Simulation summary

| crystal | symmetry | system | theory | theoretical electronic band gap [eV] | measured |
|---|---|---|---|---|---|
| ordered Hf₀.₅Zr₀.₅Se₂ | #7 | - | WC | 0.6 | - |
| Ba₂O₇SrTi₂ | #65 | - | HSE06 hybrid DFT | 3.4 | - |
| Li₂Se₄SnSr | #121 | - | HISS+SOC | 3.0 | - |
| CdHgSe₃Zn | #8 | (010)-oriented surface, 10.5 Å film | HSE06 hybrid DFT | 1.8 | - |
| LaBiO2Se | P21/m | (010) surface, 8.1 Å film | HSE12s | 3.1 | - |
| RhRuZr₄ | #123 | (110)-oriented surface, 4.6 Å film | DFT (PBEsol) | 0.0 | - |
| Ge₃La₂Mg₆ | #189 | (101̄0)-oriented surface, 21.3 Å film | HSE06 hybrid DFT | 0.0 | - |
| MoSi2-type Au2Al | I4/mmm | (100) surface, 10.0 Å film | r²SCAN+SOC | 0.0 | bulk Au2Al (phase not stated): band gap = 0 eV (metallic, no gap) |
| NiRhY₃ | #11 | (010)-oriented surface, 11.8 Å film | HSE06 hybrid DFT | 0.0 | - |
| Nb₆PtV | #139 | (100)-oriented surface, 6.8 Å film | HSE06 hybrid DFT | 0.0 | - |
| Rh₄Sc₃Zn | #166 | - | r2SCAN meta-GGA | 0.0 | - |
| PbSi₄ | #44 | - | DFT-LDA | 0.0 | - |
| Cd3Zn3S2Te4 | Pm | - | HSE06 hybrid DFT | 1.1 | - |
| Ag₆HgInMg₄ | #10 | - | GAM | 0.0 | - |
| I₂N₂ThZr | #99 | - | rev-vdW-DF2 | 1.6 | - |
| Cu₂GeHgS₂Te₂ | #42 | - | HSE06 hybrid DFT | 0.5 | - |